First-principles data

At the scalar-relativistic r2SCAN level, an isolated neutral Ca–Cr atom pair (lowest electronic state found) shows an ε_HOMO(R = 1.8 Å) of -2.93 eV, an ε_HOMO(R = 2 Å) of -2.64 eV, an ε_HOMO(R = 2.2 Å) of -3.26 eV, an ε_HOMO(R = 2.4 Å) of -3.28 eV and an ε_HOMO(R = 2.6 Å) of -3.33 eV. According to scalar-relativistic r2SCAN, an isolated neutral Tc–Sb atom pair (lowest electronic state found) has an ε_HOMO(R = 0.8 Å) of -4.56 eV, an ε_HOMO(R = 0.9 Å) of -4.60 eV, an ε_HOMO(R = 1 Å) of -4.28 eV, an ε_HOMO(R = 1.1 Å) of -4.24 eV, an ε_HOMO(R = 1.2 Å) of -3.92 eV and an ε_HOMO(R = 1.3 Å) of -3.96 eV.